Computed values

With PBEsol on HSE06 geometries, we obtain for a pair made of gallium on the silicon site and gallium on the silicon site in zinc blende SiGe [F-43m, cubic] (an ordered alloy, charge -1, spin 1/2, about C2v symmetry, nucleus: Ge with 2 Si at 2.37 Å and 2 Ga at 2.44 Å, with the most spin) (remark: the cell is far too small for this state; the isotropic part lacks core polarization) an isotropic hyperfine coupling A_iso of the ⁷³Ge nucleus of 0.31 MHz and a uniaxial part (A∥ − A_iso)/2 of the Ge-73 hyperfine tensor of -4.44 MHz.
Calculations on a pair made of a fluorine interstitial defect and a monovacancy in diamond-cubic germanium (at the measured lattice, charge 0, spin 1/2, about Cs symmetry, nucleus: Ge with 4 Ge at 2.45 Å, 6.15 Å from the atom with the most spin) with PBEsol on HSE06 geometries (remark: sensitive to the k-mesh; the isotropic part lacks core polarization) yield an isotropic hyperfine coupling A_iso of the ⁷³Ge nucleus of -10.5 MHz and a uniaxial part (A∥ − A_iso)/2 of the Ge-73 hyperfine tensor of -1.18 MHz.
With DD-PBE0 on HSE06 geometries, we obtain for yttrium on the germanium site in alpha-quartz germania [P3₁21, trigonal] (charge 0, spin 1/2, about C1 symmetry, nucleus: Ge with 4 O at 1.74 Å, 3.69 Å from the atom with the most spin) (remark: a lower, rearranged state exists; the isotropic part lacks core polarization) an isotropic hyperfine coupling A_iso of the ⁷³Ge nucleus of 0.51 MHz and a uniaxial part (A∥ − A_iso)/2 of the Ge-73 hyperfine tensor of -0.05 MHz.